Sb on Si's site at the extrinsic stacking fault on (111) in SiC (space group F-43m) (charge +1) was studied in r2SCAN, where its Bader charge of Sb (on the site nearest the fault plane) equals 1.81 e, its distance from Sb to its nearest atom (on the site nearest the fault plane) equals 2.056 Å, its Bader charge of Sb (far from the fault) equals 1.77 e and its distance from Sb to its nearest atom (far from the fault) equals 2.06 Å.